First-principles data

When InGa3NP2As (Pmm2) is calculated with CAM-B3LYP, the calculated band-gap energy is 3.21 eV.
When BaAu₂Al₃ (P6/mmm) is calculated with DFT (r2SCAN), the cell volume per atom is 21.2 A^3/atom.